First-principles data

the (10-10) NbTa5N6 surface (P-62m, No. 189) (9.0 Å thick) was studied in PET-MAD-S 1.6 (machine-learned potential), where its E_surf equals 3.20 J/m^2.
The (100) surface of TiWNi4 (C2/m) (11.7 Å film) was studied in WC (remark: doubtful: it includes the strain energy of another functional's geometry), where its E_surf equals 3.20 J/m^2.
Within MEAM (force field), the (10-10) surface of dhcp Co (P63/mmc) (4.3 Å film) is found to have an E_surf of 1.97 J/m^2. In the lab, Co (phase not stated) shows a mean surface energy of 2.282 J/m² (high temperature, printed temperature unit doubtful).
Within r2SCAN meta-GGA, the (11-20) wurtzite AlN surface (9.3 Å thick) (remark: doubtful: it includes the strain energy of another functional's geometry) is found to have an E_surf of 2.51 J/m^2.
Within DFT (PBE), the (110) surface of rock-salt SrTe (Fm-3m) (14.0 Å film) (remark: doubtful: it includes the strain energy of another functional's geometry) is found to have an E_surf of 0.56 J/m^2.
Within WC, the (110) MoGeSi surface (I4mm, No. 107) (6.8 Å thick) (remark: doubtful: it includes the strain energy of another functional's geometry) is found to have an E_surf of 2.11 J/m^2.
Within DFT (PBEsol), the (0001) SnCu3 surface (P63/mmc, No. 194) (4.3 Å thick) (remark: doubtful: it includes the strain energy of another functional's geometry) is found to have an E_surf of 1.19 J/m^2.
the (11-20) MoP surface (P63/mmc, No. 194) (6.4 Å thick) was studied in PET-MAD-S 1.6 (machine-learned potential), where its E_surf equals 2.22 J/m^2.